Calculated properties

We ran HSE06 on the (110) surface of Fe2PtPdNi2 [P4/mmm] (7.4 Å film) and found that its DOS within ~0.2 eV of EF is 0.265 states/eV per atom, its near-EF spin polarization is -30.52 % and its maximum site-projected spin moment is 3.484 μB.

When HfPdAu₂(0 0 1) [Pmmn] (t_film = 20.0 Å) is calculated with r2SCAN+rVV10, the vacuum work function is 4.64 eV.